{"formula": "cubic Ba2MnMoO6", "sg": "Fm-3m", "xc": "DFT-PBEsol", "remark": "doubtful: the k-mesh, or the interpolation on it, may be too coarse", "B_0 [GPa]": 91}
{"formula": "Ba2ZnWO6", "sg": "Fm-3m", "xc": "hybrid DFT (HSE06)", "calculated E_g (direct) [eV]": 4.508, "50th-percentile optical transition energy [eV]": 9.715}
{"formula": "orthorhombic Cd3HgTe4", "sg": "Fmm2", "case": "under uniaxial strain of +1.5% in the [110] direction", "xc": "hybrid DFT (HSE06)", "calculated energy band gap [eV]": 1.03, "experiment": "Cd0.75Hg0.25Te (alloy, F-43m): optical gap 1.15 eV (film, electrodeposited as x = 0.72, annealed at 300 C with Hg loss, optical absorption)"}
{"formula": "trigonal CsLiZrF6", "sg": "P-31c", "xc": "TPSS", "calculated energy band gap [eV]": 7.27}
{"formula": "orthorhombic CrRh5", "sg": "Cmmm", "xc": "MACE-MPA-0 (machine-learned potential)", "E_form [eV/atom]": -0.09}
{"formula": "orthorhombic Pt4NiAl2Ge3", "sg": "Amm2", "xc": "hybrid DFT (HSE06)", "calculated energy band gap [eV]": 0.00}
{"formula": "orthorhombic MoCo6Ti5", "sg": "Cmmm", "xc": "PET-OMat-S (machine-learned potential)", "remark": "without LO-TO splitting", "top zone-centre optical mode [cm^-1]": 313}
{"formula": "cubic Ti3Sn", "sg": "Pm-3m", "case": "under biaxial strain of -1.2% in the (110) plane", "xc": "DFT-PBEsol", "atomic volume [Å3/atom]": 17.1}